DFT results

1. isolated neutral Ru–Pt atom pair, lowest electronic state found: scalar-relativistic r2SCAN ε_HOMO(R = 0.9 Å) -4.15 eV, ε_HOMO(R = 1 Å) -4.30 eV, ε_HOMO(R = 1.1 Å) -4.36 eV, ε_HOMO(R = 1.2 Å) -4.11 eV, ε_HOMO(R = 1.3 Å) -3.85 eV, ε_HOMO(R = 1.4 Å) -3.45 eV
2. isolated neutral Sn–Cs atom pair, lowest electronic state found: scalar-relativistic r2SCAN ε_HOMO(R = 1.4 Å) -3.13 eV, ε_HOMO(R = 1.5 Å) -3.12 eV, ε_HOMO(R = 1.6 Å) -3.10 eV, ε_HOMO(R = 1.8 Å) -3.02 eV, ε_HOMO(R = 2 Å) -2.92 eV, ε_HOMO(R = 2.2 Å) -2.81 eV
3. isolated neutral Mg–Co atom pair, lowest electronic state found: scalar-relativistic r2SCAN ε_HOMO(R = 1.6 Å) -3.27 eV, ε_HOMO(R = 1.8 Å) -3.81 eV, ε_HOMO(R = 2 Å) -3.90 eV, ε_HOMO(R = 2.2 Å) -4.00 eV
4. an isolated pair of neutral In and Hf atoms, lowest electronic state found: scalar-relativistic r2SCAN ε_HOMO(R = 0.4 Å) -4.63 eV, ε_HOMO(R = 0.45 Å) -4.28 eV, ε_HOMO(R = 0.5 Å) -3.70 eV, ε_HOMO(R = 0.6 Å) -3.61 eV, ε_HOMO(R = 0.7 Å) -4.00 eV, ε_HOMO(R = 0.8 Å) -3.58 eV
5. an isolated pair of neutral Ti and Ru atoms, lowest electronic state found: scalar-relativistic r2SCAN ε_HOMO(R = 0.6 Å) -3.13 eV, ε_HOMO(R = 0.7 Å) -3.79 eV, ε_HOMO(R = 0.8 Å) -4.00 eV, ε_HOMO(R = 0.9 Å) -3.87 eV, ε_HOMO(R = 1 Å) -3.73 eV, ε_HOMO(R = 1.1 Å) -3.65 eV
6. isolated neutral Te–Bi atom pair, lowest electronic state found: scalar-relativistic r2SCAN ε_HOMO(R = 0.9 Å) -2.49 eV, ε_HOMO(R = 1 Å) -2.06 eV, ε_HOMO(R = 1.1 Å) -2.20 eV, ε_HOMO(R = 1.2 Å) -2.41 eV, ε_HOMO(R = 1.3 Å) -2.62 eV, ε_HOMO(R = 1.4 Å) -2.81 eV
7. isolated neutral Be–Cu atom pair, lowest electronic state found: scalar-relativistic r2SCAN ε_HOMO(R = 0.8 Å) -3.79 eV, ε_HOMO(R = 0.9 Å) -3.82 eV, ε_HOMO(R = 1 Å) -3.90 eV, ε_HOMO(R = 1.1 Å) -3.98 eV, ε_HOMO(R = 1.2 Å) -4.04 eV, ε_HOMO(R = 1.3 Å) -4.10 eV
8. isolated neutral Cr–La atom pair, lowest electronic state found: scalar-relativistic r2SCAN ε_HOMO(R = 2.2 Å) -3.52 eV
9. isolated neutral V–Ag atom pair, lowest electronic state found: scalar-relativistic r2SCAN ε_HOMO(R = 1.2 Å) -4.06 eV, ε_HOMO(R = 1.3 Å) -3.93 eV, ε_HOMO(R = 1.4 Å) -3.68 eV, ε_HOMO(R = 1.5 Å) -3.79 eV, ε_HOMO(R = 1.6 Å) -3.75 eV, ε_HOMO(R = 1.8 Å) -3.63 eV
10. isolated neutral Al–Cu atom pair, lowest electronic state found: scalar-relativistic r2SCAN ε_HOMO(R = 0.5 Å) -4.92 eV, ε_HOMO(R = 0.6 Å) -5.32 eV, ε_HOMO(R = 0.7 Å) -4.76 eV, ε_HOMO(R = 0.8 Å) -5.68 eV, ε_HOMO(R = 0.9 Å) -5.01 eV, ε_HOMO(R = 1 Å) -4.61 eV
11. an isolated pair of neutral Be and Re atoms, lowest electronic state found: scalar-relativistic r2SCAN ε_HOMO(R = 0.15 Å) -5.63 eV, ε_HOMO(R = 0.2 Å) -5.26 eV, ε_HOMO(R = 0.25 Å) -6.27 eV, ε_HOMO(R = 0.3 Å) -6.47 eV, ε_HOMO(R = 0.35 Å) -6.13 eV, ε_HOMO(R = 0.4 Å) -5.41 eV
12. isolated neutral Co–Re atom pair, lowest electronic state found: scalar-relativistic r2SCAN ε_HOMO(R = 0.3 Å) -5.86 eV, ε_HOMO(R = 0.35 Å) -6.09 eV, ε_HOMO(R = 0.4 Å) -5.72 eV, ε_HOMO(R = 0.45 Å) -4.88 eV, ε_HOMO(R = 0.5 Å) -4.59 eV, ε_HOMO(R = 0.6 Å) -4.11 eV
13. an isolated pair of neutral Na and Zr atoms, lowest electronic state found: scalar-relativistic r2SCAN ε_HOMO(R = 0.2 Å) -2.78 eV, ε_HOMO(R = 0.25 Å) -2.87 eV, ε_HOMO(R = 0.3 Å) -2.01 eV, ε_HOMO(R = 0.35 Å) -2.08 eV, ε_HOMO(R = 0.4 Å) -2.01 eV, ε_HOMO(R = 0.45 Å) -2.00 eV
14. isolated neutral H–Rh atom pair, lowest electronic state found: scalar-relativistic r2SCAN ε_HOMO(R = 1.2 Å) -5.16 eV, ε_HOMO(R = 1.3 Å) -5.17 eV
15. isolated neutral Na–Sc atom pair, lowest electronic state found: scalar-relativistic r2SCAN ε_HOMO(R = 0.9 Å) -3.80 eV, ε_HOMO(R = 1 Å) -3.16 eV, ε_HOMO(R = 1.1 Å) -2.73 eV, ε_HOMO(R = 1.2 Å) -2.49 eV, ε_HOMO(R = 1.3 Å) -2.29 eV, ε_HOMO(R = 1.4 Å) -2.57 eV
16. isolated neutral O–S atom pair, lowest electronic state found: scalar-relativistic r2SCAN ε_HOMO(R = 0.1 Å) -2.81 eV, ε_HOMO(R = 0.125 Å) -1.37 eV, ε_HOMO(R = 0.15 Å) -2.26 eV, ε_HOMO(R = 0.2 Å) -4.80 eV, ε_HOMO(R = 0.25 Å) -6.08 eV, ε_HOMO(R = 0.3 Å) -6.17 eV
17. isolated neutral He–Na atom pair, lowest electronic state found: scalar-relativistic r2SCAN ε_HOMO(R = 0.05 Å) -3.72 eV, ε_HOMO(R = 0.07 Å) -3.92 eV, ε_HOMO(R = 0.1 Å) -4.11 eV, ε_HOMO(R = 0.125 Å) -4.14 eV, ε_HOMO(R = 0.15 Å) -4.08 eV, ε_HOMO(R = 0.2 Å) -3.89 eV
18. an isolated pair of neutral B and Bi atoms, lowest electronic state found: scalar-relativistic r2SCAN ε_HOMO(R = 0.5 Å) -6.31 eV, ε_HOMO(R = 0.6 Å) -6.95 eV, ε_HOMO(R = 0.7 Å) -6.98 eV, ε_HOMO(R = 0.8 Å) -7.11 eV, ε_HOMO(R = 0.9 Å) -7.24 eV, ε_HOMO(R = 1 Å) -7.30 eV
19. isolated neutral Al–Au atom pair, lowest electronic state found: scalar-relativistic r2SCAN ε_HOMO(R = 0.25 Å) -3.99 eV, ε_HOMO(R = 0.3 Å) -3.54 eV, ε_HOMO(R = 0.35 Å) -4.46 eV, ε_HOMO(R = 0.4 Å) -5.69 eV, ε_HOMO(R = 0.45 Å) -6.12 eV, ε_HOMO(R = 0.5 Å) -5.90 eV
20. isolated neutral Ar–Tc atom pair, lowest electronic state found: scalar-relativistic r2SCAN ε_HOMO(R = 2 Å) -3.69 eV, ε_HOMO(R = 2.2 Å) -3.72 eV, ε_HOMO(R = 2.4 Å) -3.53 eV, ε_HOMO(R = 2.6 Å) -3.45 eV, ε_HOMO(R = 2.8 Å) -3.44 eV, ε_HOMO(R = 3 Å) -3.46 eV
21. isolated neutral Mn–Au atom pair, lowest electronic state found: scalar-relativistic r2SCAN ε_HOMO(R = 0.7 Å) -4.39 eV, ε_HOMO(R = 0.8 Å) -4.06 eV, ε_HOMO(R = 0.9 Å) -3.97 eV, ε_HOMO(R = 1 Å) -4.22 eV, ε_HOMO(R = 1.1 Å) -4.14 eV, ε_HOMO(R = 1.2 Å) -4.19 eV
22. isolated neutral Co–Zn atom pair, lowest electronic state found: scalar-relativistic r2SCAN ε_HOMO(R = 0.25 Å) -5.74 eV, ε_HOMO(R = 0.3 Å) -4.24 eV, ε_HOMO(R = 0.35 Å) -4.92 eV, ε_HOMO(R = 0.4 Å) -5.98 eV, ε_HOMO(R = 0.45 Å) -6.26 eV, ε_HOMO(R = 0.5 Å) -6.37 eV
23. isolated neutral Na–In atom pair, lowest electronic state found: scalar-relativistic r2SCAN ε_HOMO(R = 0.2 Å) -7.62 eV, ε_HOMO(R = 0.25 Å) -7.58 eV, ε_HOMO(R = 0.3 Å) -7.41 eV, ε_HOMO(R = 0.35 Å) -6.75 eV, ε_HOMO(R = 0.4 Å) -5.94 eV, ε_HOMO(R = 0.45 Å) -5.66 eV
24. isolated neutral P–Cu atom pair, lowest electronic state found: scalar-relativistic r2SCAN ε_HOMO(R = 0.5 Å) -6.46 eV, ε_HOMO(R = 0.6 Å) -6.51 eV, ε_HOMO(R = 0.7 Å) -6.42 eV, ε_HOMO(R = 0.8 Å) -6.22 eV, ε_HOMO(R = 0.9 Å) -5.74 eV, ε_HOMO(R = 1 Å) -5.36 eV
25. an isolated pair of neutral He and Bi atoms, lowest electronic state found: scalar-relativistic r2SCAN ε_HOMO(R = 0.8 Å) -5.26 eV, ε_HOMO(R = 0.9 Å) -5.00 eV, ε_HOMO(R = 1 Å) -4.81 eV, ε_HOMO(R = 1.1 Å) -4.67 eV, ε_HOMO(R = 1.2 Å) -4.55 eV, ε_HOMO(R = 1.3 Å) -4.46 eV
26. isolated neutral Sc–Tc atom pair, lowest electronic state found: scalar-relativistic r2SCAN ε_HOMO(R = 1.2 Å) -4.34 eV, ε_HOMO(R = 1.3 Å) -3.53 eV, ε_HOMO(R = 1.4 Å) -3.00 eV, ε_HOMO(R = 1.5 Å) -2.66 eV, ε_HOMO(R = 1.6 Å) -3.30 eV, ε_HOMO(R = 1.8 Å) -3.53 eV
27. isolated neutral C–Pd atom pair, lowest electronic state found: scalar-relativistic r2SCAN ε_HOMO(R = 0.15 Å) -6.05 eV, ε_HOMO(R = 0.2 Å) -4.23 eV, ε_HOMO(R = 0.25 Å) -4.19 eV, ε_HOMO(R = 0.3 Å) -4.23 eV, ε_HOMO(R = 0.35 Å) -4.41 eV, ε_HOMO(R = 0.4 Å) -4.56 eV
28. isolated neutral Mn–Pb atom pair, lowest electronic state found: scalar-relativistic r2SCAN ε_HOMO(R = 0.8 Å) -4.30 eV, ε_HOMO(R = 0.9 Å) -4.01 eV, ε_HOMO(R = 1 Å) -4.54 eV, ε_HOMO(R = 1.1 Å) -4.70 eV, ε_HOMO(R = 1.2 Å) -4.72 eV, ε_HOMO(R = 1.3 Å) -4.30 eV
29. isolated neutral Ti–Pt atom pair, lowest electronic state found: scalar-relativistic r2SCAN ε_HOMO(R = 1.3 Å) -3.17 eV, ε_HOMO(R = 1.4 Å) -3.31 eV, ε_HOMO(R = 1.5 Å) -3.42 eV, ε_HOMO(R = 1.6 Å) -3.54 eV, ε_HOMO(R = 1.8 Å) -3.77 eV, ε_HOMO(R = 2 Å) -3.99 eV
30. isolated neutral Na–Sr atom pair, lowest electronic state found: scalar-relativistic r2SCAN ε_HOMO(R = 3 Å) -2.74 eV, ε_HOMO(R = 3.25 Å) -2.77 eV, ε_HOMO(R = 3.5 Å) -2.81 eV
31. an isolated pair of neutral Sc and Re atoms, lowest electronic state found: scalar-relativistic r2SCAN ε_HOMO(R = 0.7 Å) -4.26 eV, ε_HOMO(R = 0.8 Å) -5.02 eV, ε_HOMO(R = 0.9 Å) -6.10 eV, ε_HOMO(R = 1 Å) -5.56 eV, ε_HOMO(R = 1.1 Å) -5.22 eV, ε_HOMO(R = 1.2 Å) -4.63 eV
32. isolated neutral Te–Xe atom pair, lowest electronic state found: scalar-relativistic r2SCAN ε_HOMO(R = 0.35 Å) -2.62 eV, ε_HOMO(R = 0.4 Å) -4.48 eV, ε_HOMO(R = 0.45 Å) -7.30 eV, ε_HOMO(R = 0.5 Å) -7.50 eV, ε_HOMO(R = 0.6 Å) -4.65 eV, ε_HOMO(R = 0.7 Å) -4.47 eV